Q: What does r²SCAN give for an O atom (bonded to 1 Ga and 2 Zn at 1.90 to 1.92 Å) in amorphous mixed oxide of indium, gallium and zinc in the atomic proportions 2:1:3 (quenched sample no. 2, free of defects) (remark: such values missed their lab check; a learned potential made the glass)?
A: The quadrupole coupling C_Q of ¹⁷O is 4.65 MHz and the field-gradient asymmetry η is 0.46.

Task: estimate the PBEsol (partly with r2SCAN force constants) + T-matrix and Boltzmann transport result for a S_{N} center in gallium nitride (defect charge +1, conc. 1E20 cm-3, w/o free-carrier scattering, directional avg.) (remark: the same calculation in r2SCAN missed its lab check on dopants that give free carriers; the defect's scattering is probably a little low).
Answer: lattice thermal conductivity at 300 K (with only the defect's force-constant change) 156 W/(m K)

Q: What does r2SCAN+rVV10 give for one H2O molecule on free-standing monolayer 1H-WS2 with two S vacancies, one in each face and as close as they can be (dissociated and chemisorbed) (remark: one such state, which may not be the lowest)?
A: The distance of its centre of mass from the sheet's mid-plane is 1.17 Å, the lateral distance of its centre of mass from the defect's centre is 0.03 Å, the Bader charge of the molecule's atoms together is -0.96 e, the shortest distance from the molecule's O to the sheet's W is 2.14 Å, the shortest distance from the molecule's H to the sheet's W is 1.82 Å and the longest O-H distance between the molecule's formerly bonded atoms is 2.254 Å.

Task: estimate the DD-r2SCAN result for Mg on Si's site in 4H-SiC (P63mc) (on the quasi-cubic site of Si, net spin 1 μB at charge -1 and 0 μB at charge -2) (remark: such values missed their lab check).
Answer: emission width at 0 K (electron capture at charge -1) 0.44 eV and emission width at 0 K (hole capture at charge -2) 0.36 eV

Task: estimate the r2SCAN + harmonic transition-state theory result for V_O near the a-HfO₂/a-InGaZn₄O₇ interface (0.9 Å into the amorphous InGaZn4O7 from interface 2, total charge +1, reaction: H in the O vacancy → the vacancy + H on a nearby anion) (remark: one path at one site in one model; an end point may not be fully relaxed; only H's modes are counted; no tunnelling; not checked against measurements).
Answer: kinetic isotope effect on the forward rate, hydrogen over deuterium (at 125 °C) 1.9, kinetic isotope effect on the forward rate, hydrogen over deuterium (at 400 °C) 1.6, kinetic isotope effect on the reverse rate, hydrogen over deuterium (at 125 °C) 5.0 and kinetic isotope effect on the reverse rate, hydrogen over deuterium (at 400 °C) 2.7

Task: estimate the r²SCAN result for N at the coincidence interface of Rh(111) with N-terminated WC-type TaN(0001) (lowest-energy interstitial site, 1 solute per 1.00 nm², 16:13 surface-cell coincidence, twist 13.9°, TaN strain 1.5% and 1.5%) (remark: not checked against measurements; an idealized interface, with no sites tried inside the TaN).
Answer: segregation energy from an interstitial site in bulk Rh (negative if bound) -0.09 eV

Q: What does PBEsol ΔSCF on r2SCAN geometries give for an O atom (bonded to 4 Hf at 2.18 to 2.33 Å; 2.2 Å from the defect's centre; 4.6 Å into the amorphous HfO2 from the electrode's outer plane) at an O vacancy (3.3 Å into the amorphous HfO2 from the electrode's outer plane) in a stack of Ru(0001)/a-HfO₂/Ru(0001) (remark: atoms' shifts narrowly missed their lab check; one small model of the interface; the stack has a lower, rebuilt form; the shift's zero is unsure by a few tenths of an eV)?
A: The core-level O 1s binding-energy shift (relative to the mean line 3 to 5.5 Å from the metal in the amorphous HfO2 without the defect) is 0.71 eV, the initial-state part of the O 1s shift (relative to the mean line 3 to 5.5 Å from the metal in the amorphous HfO2 without the defect) is 0.96 eV and the final-state (screening) part of the O 1s shift (relative to the mean line 3 to 5.5 Å from the metal in the amorphous HfO2 without the defect) is -0.25 eV.

Task: estimate the r²SCAN result for Rh-vacancy-assisted migration of Rh-site Zn in rhodium (path: the lowest for long-range travel) (remark: a rival form or path lies close; the same calculation in PBEsol missed its lab check).
Answer: migration volume (positive if pressure raises the barrier) 2.1 Å³, slope of the migration barrier with tensile biaxial strain in the (111) plane (minimum over orientations) -72 meV/%, slope of the migration barrier with tensile biaxial strain in the (111) plane (maximum over orientations) -46 meV/%, slope of the migration barrier with tensile strain under uniaxial stress along [100] (minimum over orientations) -107 meV/% and slope of the migration barrier with tensile strain under uniaxial stress along [100] (maximum over orientations) 32 meV/%

Q: What does transition-state theory on r2SCAN+rVV10 give for the reaction O-H* + RuO4 → O-RuO3(OH)* at a full inhibitor layer of (dimethylamino)trimethylsilane (bound by SiMe3(NMe2) + H* → SiC3H9* + C2H7N; 2.8 per nm²) on amorphous SiO2 with 4.1 OH per nm² (1.45 nm² cell, gas at 10 Pa) (remark: not checked against measurements; one patch of a glass that a learned potential made; the product can fall back, so it assumes a further step that takes 1 s; the slab has a lower form; with estimated vibrations)?
A: The log10 of the net rate per site in s⁻¹, ignoring competing reactions (150 °C) is -27.3, the log10 of the net rate per site in s⁻¹, ignoring competing reactions (250 °C) is -24.4 and the log10 of the net rate per site in s⁻¹, ignoring competing reactions (350 °C) is -22.4.

Task: estimate the r2SCAN+rVV10 result for the reaction P-O + HF → P-F + H-O of one molecule with one P-O bond in phosphosilicate glass with one P to eight Si (modelled as Si32P4O74) (at one 1.57 Å bond picked as typical, with the attacked P bonded to 4 O, and the leaving O to 1 P and 1 Si at an angle of 132° to the bond, at the transition state) (remark: the glass is a bond-switching model; other bonds change too; the highest of 2 saddles; the H passes by way of another atom; a higher saddle may lie on the way).
Answer: imaginary wavenumber with the rest of the glass held still 540 cm-1, distance from the attacked P to the leaving O 2.20 Å, distance from the attacked P to the molecule's F 1.57 Å, distance from the molecule's F to the transferred H 3.20 Å and distance from the leaving O to the transferred H 1.40 Å

Task: estimate the HSE result for V_O near the a-Al₂O₃/a-InGaZnO₄ interface (a-Al₂O₃ side, 0.6 Å from interface 1, site with 3 Al nearest neighbors) (remark: one site in one model; one charge is only metastable; not converged with the cell's size; a lower structure may be missing; this method missed its lab check; includes rebonding).
Answer: mass-weighted displacement ΔQ between the charge states (+2/0) 17.7 amu^½ Å

Task: estimate the PBE0-D3(BJ)/SMD//B3LYP-D4 result for the aqueous cleavage of the Si-Si bond of SiH(NH2)2-SiH3 (a cluster model of silicon-rich nitride) by OH⁻ (3 further explicit waters, etchant at 1 mol/L, associative path) (remark: this method missed its lab check).
Answer: Gibbs energy of the reactant complex relative to the separated reactants (25 °C) 29.9 kJ/mol, Gibbs energy of the first transition state relative to the separated reactants (Si-O forms, 25 °C) 46.0 kJ/mol, Gibbs energy of the first intermediate relative to the separated reactants (adduct, 25 °C) 19.4 kJ/mol, Gibbs energy of the second transition state relative to the separated reactants (Si-Si breaks, 25 °C) 28.8 kJ/mol, Gibbs energy of the second intermediate relative to the separated reactants (with the bond broken and a new group on the center, 25 °C) -8.5 kJ/mol and Gibbs energy of the third transition state relative to the separated reactants (H transfer, 25 °C) -2.0 kJ/mol